Computed values

compound & symmetry & system & functional & remark & result \\
\hline
AgGa & P-6m2 & - & vdW-DF3-opt1 & - & density of states within about 0.2 eV of the Fermi level 0.279 states/eV per atom; mean Fermi velocity 10.83 10⁵ m/s \\
VPbO2 & R-3m & - & r2SCAN+rVV10 & - & volume 14.3 Å³ per atom \\
RuPdCuGa & Pmmm & - & TPSS & - & volume 13.4 Å³ per atom \\
GaAlSTeSe & P1 & - & LDA & - & electron effective mass 0.37 electron masses \\
AgHg2BTe4 & I-4 & - & mBJ & - & hole mass (harmonic mean over directions) 0.140 m_e \\
Cs2K2BeBi2 & R-3m & - & PBEsol & without LO-TO splitting & highest zone-center phonon 658 cm⁻¹ \\
Be2PbZnTe4 & P3m1 & - & PBEsol+U & doubtful: the gap is so narrow that the bands may be inverted & hole mass (harmonic mean over directions) 0.401 m_e \\
ordered Hg0.5Mg0.5Se & Pmc21 & ε_biax = +3.6% in the (001) plane & PBEsol & - & volume 28.5 Å³ per atom \\
CsSnTlCl6 & P312 & - & PBEsol & - & calculated band gap 1.40 eV \\
InGa3N4 & P3m1 & - & PET-MAD-S 1.6 (machine-learned potential) & - & volume 12.4 Å³ per atom \\
FrNa3I4 & Cmmm & - & PET-MAD-S 1.6 (machine-learned potential) & without LO-TO splitting & highest zone-center phonon 154 cm⁻¹ \\
Ge2In2STe4 & P-3m1 & - & r2SCAN+rVV10 & - & density 6.115 g/cm³; mean distance to the nearest neighbour 2.843 Å; lattice constant a 4.163 Å; lattice constant c 16.60 Å; mean distance from the Ge site to its 6 nearest neighbours 2.859 Å \\
Sc6N3S2O & C2/m & - & MACE-MPA-0 (machine-learned potential) & - & formation energy -2.09 eV per atom \\
α-TiPt & - & ε_biax = +1% in the (001) plane & PBEsol+DMFT & - & calculated band gap 0.00 eV \\
Ba2SrCl6 & P-62m & +1.5% shear strain between [1-100] and [0001] & r2SCAN & without LO-TO splitting & highest zone-center phonon 229 cm⁻¹ \\
LuSc3O6 & R3 & - & PBEsol & - & calculated band gap 4.29 eV \\
CuIn2 & P4/mmm & - & HSE06 & without LO-TO splitting & highest zone-center phonon 173 cm⁻¹ \\
In4AsPSb2 & Cm & +2.4% shear strain between [010] and [100] & vdW-DF3-opt2 & - & energy relative to the unstrained cell 0.983 meV/atom; shear stress 0.423 GPa \\
BaZnAsH & P4/nmm & - & PBEsol & - & formation energy -0.66 eV per atom \\
IrInO4 & P21/c & - & PBEsol & - & lowest optical phonon at the zone centre (negative if imaginary) 96.08 cm⁻¹ \\
Ta2NbC2N & Cm & - & optB88-vdW & - & density of states within about 0.4 eV of the Fermi level 0.608 states/eV per atom \\
Ir2ZnGa & P4/mmm & - & r2SCAN & - & lowest optical phonon at the zone centre (negative if imaginary) 97.57 cm⁻¹ \\
CsAgCaTe2 & I-4m2 & - & PBEsol & - & volume 35.3 Å³ per atom \\
Cr3MnSn2 & P4mm & - & HSE03 & - & calculated band gap 0.00 eV \\